{"formula": "In5Ti2", "case": "(100) film, approx. thickness 10 Å, Cd instead of the outermost In", "xc": "r2SCAN", "spin polarisation of the electronic states near the Fermi level [%]": 17.18, "maximum atom-resolved spin moment [μB]": 1.255}
{"formula": "Ir5Rh3", "sg": "P4/mmm", "xc": "PBEsol", "single-crystal elastic constant C33 [GPa]": 570.4, "single-crystal elastic constant C44 [GPa]": 251.0, "Poisson's ratio from the Hill-averaged bulk and shear moduli": 0.247}
{"formula": "Al2CoTi2", "sg": "I4mm", "case": "Ti_Co⁰ defect, supercell size: 25 atoms", "xc": "HSE06", "N(E) within ~0.4 eV of E_F [states/eV per atom]": 0.530}
{"formula": "dicalcium cuprate", "sg": "Immm", "case": "Se_Cu defect, sublattice concentration 1/5", "xc": "r2SCAN+D3(BJ)", "N(E) within ~0.4 eV of E_F [states/eV per atom]": 0.111}
{"formula": "Ta2Sn3Se10", "sg": "P-3m1", "case": "neutral Li interstitial, 45-atom cell", "xc": "HSE06+D3(BJ)", "N(E) within ~0.4 eV of E_F [states/eV per atom]": 0.298}
{"formula": "PdNbTi2", "sg": "P4/mmm", "case": "(110) surface plane, 9.0 Å slab", "xc": "SOGGA", "computed bandgap [eV]": 0.00}
{"formula": "Al3Ni2Co6Rh", "sg": "Fmmm", "case": "Rh_Co⁰ defect (next to 4 Al, 4 Co, 2 Ni and 2 Rh), 36-atom simulation cell, with respect to the elemental phases", "xc": "r2SCAN", "remark": "doubtful: the cells may differ in a second way, such as a distortion that only some of them made, so their differences needn't come from the stated change", "E_form [eV]": -0.63}
{"formula": "Mo7Nb", "sg": "P4/mmm", "xc": "WC", "N(E) within ~0.4 eV of E_F [states/eV per atom]": 0.555}
{"formula": "MnIr3", "sg": "Pm-3m", "xc": "r2SCAN+rVV10", "magnetic moment [μB/atom]": 0.59}
{"formula": "ordered Zr0.5Ti0.5SeTe", "sg": "P2/m", "xc": "rVV10", "N(E) within ~0.2 eV of E_F [states/eV per atom]": 0.321, "isotropic shear modulus μ (Hill approximation) [GPa]": 19.42, "polycrystalline Young's modulus (Hill) [GPa]": 48.61, "Poisson's ratio from the Hill-averaged bulk and shear moduli": 0.251}
{"formula": "Pb2FeLiO6", "case": "(010) film, ca. 8 Å thick, in the ordered crystal's own setting", "xc": "HSE06", "remark": "not the ground state", "valence band maximum below the vacuum level [eV]": 5.64}
{"formula": "Ba2LaRuO6", "sg": "R-3", "case": "As substituting for O, 1 in 18", "xc": "PBEsol", "remark": "not the ground state", "computed E_gap (HOMO-LUMO) [eV]": 0.000}
{"formula": "Zn5MgBa3Sb6", "sg": "P31m", "xc": "HSE06", "remark": "doubtful: it includes the strain energy of another functional's geometry", "BaZn2Sb2–BaMg2Sb2 mixing energy (P-3m1 endmembers as reference) [meV atom⁻¹]": 3.037}
{"formula": "TiZrCSe", "sg": "P63mc", "case": "B_C defect, sublattice concentration 1/8", "xc": "r2SCAN+SOC", "N(E) within ~0.4 eV of E_F [states/eV per atom]": 0.277}
{"formula": "ordered Ta0.5Nb0.5Ru", "sg": "P4/mmm", "xc": "r2SCAN", "N(E) within ~0.4 eV of E_F [states/eV per atom]": 1.002, "TaRu–NbRu mixing energy (P4/mmm endmembers as reference) [meV atom⁻¹]": 1.228}
{"formula": "hexagonal GaTe", "sg": "P63/mmc", "case": "Cd substituting for Te, 1 in 16", "xc": "LDA", "remark": "doubtful: it includes the strain energy of another functional's geometry", "substitutional energy [eV]": 2.19}